Calculated properties

fourth transition state in the aqueous cleavage of the Si-N bond of SiF3-N(SiH3)2 (a cluster model of silicon nitride) by acid hydrolysis with H3O⁺, 6 further explicit waters, etchant at 1 mol/L, associative path; at this point: Si-N breaks / B3LYP-D4/C-PCM / r(Si–N_leaving): 2.479 Å / imaginary frequency (absolute value): 39 1/cm
2H-aluminium nitride, aluminum-site gold, charge +2, spin 1, about C3v symmetry, nucleus: N with 4 Al at 1.87 to 1.90 Å, 2.91 Å from the atom with the most spin, mean of 6 alike / DFT-HSE06 / a_iso(¹⁴N): 1.24 MHz / nitrogen-14 anisotropic hyperfine parameter (A∥ − a)/2: 1.09 MHz / CQ(¹⁴N): 0.10 MHz / spin density integrated over the atom's Voronoi cell: 0.037 electrons / PAW-sphere s spin population of the atom: 0.001 electrons / local p-channel spin population (PAW-sphere projection): 0.028 electrons
amorphous SiO₂ with one OH group per six Si atoms (Si₃₆O₇₅H₆ model), one Cl2 molecule, at one cell's bottleneck, in a ring of 11 Si and 11 O atoms, centred 2.07 Å from the nearest atom of the undisturbed glass, closest contact Cl to O 2.68 Å, at the transition state / r2SCAN+rVV10 (remark: the glass is a bond-switching model; counted from a lower form of the glass; a lower path may be missing) / molecular Bader charge: 0.01 e / molecular bond length: 1.965 Å / greatest distance moved by any atom of the glass: 1.47 Å / ΔE_strain of the amorphous host: 1.39 eV
Ge₄Se₃S (No. 2), sulfur-site bromine, ordered phase of the alloy / HSE06 + a hydrogenic model with r2SCAN's band mass (remark: this method missed its lab check) / (+1/0) defect level above the top of the valence band: 1.45 eV / (+1/0) defect level below the bottom of the conduction band: 0.01 eV
gaseous GeMe(OMe)3, name: trimethoxy(methyl)germane / binary-encounter-Bethe (BEB) theory on G0W0 levels//ωB97X-D3(BJ) (remark: this method missed its lab check) / maximum of the total ionization cross section σ_ion(E) for electron collisions: 20.6 Å²
amorphous oxide with a metal composition of In:Ga:Zn = 1:2:1, O atom (bonded to 1 Ga and 3 Zn; 3.49 Å from the defect) at an O vacancy (charge +2; the missing O was bonded to 2 Ga and 2 Zn; nearest metals Ga at 2.1 Å, Zn at 2.2 Å, Zn at 2.5 Å, Ga at 2.6 Å and Ga at 3.4 Å) / HSE06 on r2SCAN geometries (remark: such values missed their lab check; a learned potential made the glass; the sign means little, as η is near 1) / ¹⁷O NMR quadrupolar coupling parameter C_Q: 1.92 MHz
NiSi (nickel monosilicide) (No. 62), isolated 1.28 nm thick (100) slab, 20-atomic-layer slab, Si-terminated on both sides, unrelaxed spacing of 0.87 Å to the subsurface Ni layer, ordered N adlayer of 5.4 atoms/nm² on the top surface / DFT-r2SCAN (remark: this method missed its lab check on elements' work functions; partly reconstructed from the ideal cut; magnetic here, unlike the bulk, perhaps spuriously) / average work function of the top and bottom surfaces: 5.10 eV
loss of neutral CO from rearranged Co(SiH₃)(CO)⁺ in the gas phase, giving Co(SiH₃)⁺ / ωB97M-V//ωB97X-D3(BJ) (remark: not checked against measurements; spin-contaminated) / dissociation energy (T = 0 K): 1.32 eV
pristine Al(111) surface, reaction Si2H6 → SiH3* + SiH3* (dissociative adsorption), 1.10 nm² supercell / r2SCAN+rVV10 (remark: not checked against measurements) / adsorption energy before reaction, E(adsorbed) − E(separated): -0.29 eV / energy change from the separated reactants to the product, at the best site located: -0.35 eV
Cu(P(CH3)3)Cp adsorbed on Al-terminated θ-CuAl2(001) precovered with 21.9 Cu per nm², supercell area of 1.83 nm² / r2SCAN+rVV10//rev-vdW-DF2 (remark: the same calculation in rev-vdW-DF2 missed its lab check on clean surfaces; the layer has a lower arrangement that the search missed; the layer is metastable) / formation energy (against Cu(P(CH3)3)Cp(g)): -3.12 eV / change in E_ads with respect to the pristine surface (positive = less strongly bound): -1.34 eV
SiH₂N(CH₃)₂–H bond-breaking step SiH₃N(CH₃)₂* → SiH₂N(CH₃)₂* + H* on Si-terminated CoSi₂(111) with 3.4 acac nm⁻² preadsorbed, 1.49 nm² cell, acac: acetylacetonate / rev-vdW-DF2 (remark: this method missed its lab check on clean surfaces' barriers; the layer has a lower arrangement that the search missed; the surface itself rearranges; counts from the reactant's rearranged layer; the top may be too high, as its layer is in a higher form than the reactant's; the clean surface was searched harder than the layer; it binds differently on the clean surface; the clean surface's cell may differ in width; the clean surface's value is doubtful) / transition-state energy relative to that on the clean surface, both referenced to the gas phase: 1.38 eV
WO₃ (tungstic oxide) (No. 14), iron at an interstitial site / DFT-HSE06 / closest iron–oxygen distance, charge state +6: 1.85 Å / closest iron–oxygen distance, charge state +4: 1.76 Å / closest iron–oxygen distance, charge state +3: 2.02 Å / closest iron–oxygen distance, charge state +2: 2.04 Å / closest iron–oxygen distance, charge state +1: 2.09 Å
clean (101̄0)-oriented GaN surface, surface N atom (bonded to 3 Ga, and to Pt of the adsorbate; level with the adsorbate-free surface's top heavy atom) beside intact adsorbed Pt(MeCp)Me3, adsorption density 1.01 nm⁻² / HSE06 ΔSCF on r2SCAN+rVV10 geometries (remark: its lab check passed, but had no case like this; partly dissociated, with a bond stretched by over 18%; at best metastable, as a reacted form is lower) / binding energy Eb of the nitrogen 1s level with respect to the vacuum level of the surface without adsorbates (calibrated to one measured line): 401.52 eV / N 1s relative binding energy (substrate line set to zero): -0.27 eV
perovskite SrZrO3 with 2 Sc for Zr and 1 O vacancy in 8 formula units, lowest arrangement found, stress-free, space group Pm, pseudocubic axes a ≤ b ≤ c, single domain at 0 K and fixed strain / DFT (LDA) (remark: the same calculation in r2SCAN+rVV10 missed its lab check) / smallest eigenvalue of the static dielectric tensor: 24.3 / second-largest principal static dielectric constant: 28.6 / highest principal value of the static permittivity tensor: 30.4
amorphous indium gallium oxide with an atomic In:Ga ratio of 3:1, O atom (bonded to 4 In at 2.11 to 2.19 Å), defect-free quenched configuration #6 / r2SCAN with semicore states (remark: such values missed their lab check; a learned potential made the glass) / ¹⁷O NMR quadrupolar coupling parameter C_Q: -1.94 MHz
*CH₃CH₂I → *CH₂CH₂I + *H on CH₂CHCHCH₂*-precovered Mo(110), 1.8 CH₂CHCHCH₂* nm⁻², supercell area of 1.12 nm² / optB88-vdW//rev-vdW-DF2 (remark: the same calculation in rev-vdW-DF2 missed its lab check on clean surfaces' barriers; the layer has a lower arrangement that the search missed; the saddle is mainly another motion than the bond's breaking; further bonds break past the saddle) / barrier height from the adsorbed reactant to the transition state: 0.13 eV